Calculated properties

LaAuO2 in R-3m, Ni substituting for Au, 25% Ni by PBEsol → total spin magnetic moment of the cell 1 μ_B, largest on-site spin moment 0.830 μ_B
thortveitite-type Y$_2$Si$_2$O$_7$, neutral yttrium vacancy, periodic cell with 33 atoms by BLYP → total spin magnetic moment of the cell 2.997 μ_B, largest on-site spin moment 0.302 μ_B